Q: What does PET-OMat-S (machine-learned potential) give for ordered Zn$_{0.75}$Hg$_{0.25}$S (space group Cmmm, #65)?
A: The mean atomic volume is 18.2 Å^3/atom.

Q: What does PET-MAD-S 1.6 (machine-learned potential) give for K4GaBr5 (space group I4)?
A: The mean atomic volume is 35.6 Å^3/atom.

Task: estimate the optB86b-vdW result for Ag1 Al1 Se4 Si1 (space group I$\bar{4}$, #82).
Answer: mean atomic volume 25.1 Å^3/atom

Q: What does Hartree-Fock give for O7 Sb2 Zn2 (space group C2/m, #12)?
A: The mean atomic volume is 14.5 Å^3/atom.